Calculated properties

formula; space group; case; theory; C11 [GPa]; C12 [GPa]; C44 [GPa]
IrNi; Pm-3m; at 1.5 GPa; SevenNet-0 (machine-learned potential); 209.4; 246.3; 115.2